When the reaction O-[C3H9Si]* + Hf(NMe2)4 → O-Hf(NMe2)3* + [C3H9Si]NMe2 (Hf(NMe2)4 = tetrakis(dimethylamido)hafnium) at a full inhibitor layer of (dimethylamino)trimethylsilane (bound by SiMe3(NMe2) + H* → SiC3H9* + C2H7N; 2.3 per nm²), less one molecule per cell, on hydroxylated rutile SnO₂(110), with 4.7 terminal OH and 4.7 bridging OH per nm² (1.29 nm² slab cell, gas phase at 10 Pa) is calculated with transition-state theory on HSE06-D3(BJ)//r²SCAN+rVV10 (remark: not checked against measurements; from a constrained structure, not a true saddle; other bonds change too; sensitive to the slab's thickness; with estimated vibrations), the log10 of the rate constant of the reaction from the adsorbed state in s⁻¹ (250 °C) is -20.5.
We ran transition-state theory on HSE06-D3(BJ)//r²SCAN+rVV10 on the reaction CoCp(CO)2 → Co(CO)2* + C5H5* (CoCp(CO)2 = dicarbonyl(cyclopentadienyl)cobalt) on amorphous HfO2 with 6.7 OH per nm² (1.19 nm² cell, gas at 10 Pa) (remark: r2SCAN+rVV10 missed its lab check on sticking probabilities; a lower path may exist; one patch of a glass that a learned potential made; the saddle may be that of another motion; with estimated vibrations) and found that its log10 of the rate constant of the reaction from the adsorbed state in s⁻¹ (250 °C) is -7.2.